Calculations on the trigonal Ga₂La₂NiPd₃(101̄1) surface (P3m1, no. 156) (terminated by a half layer of Ga, with La beneath) with DFT-r2SCAN yield a mean specific surface energy of 1.27 J/m² and a mean tensile surface stress τ (in-plane average) of 1.0 N/m.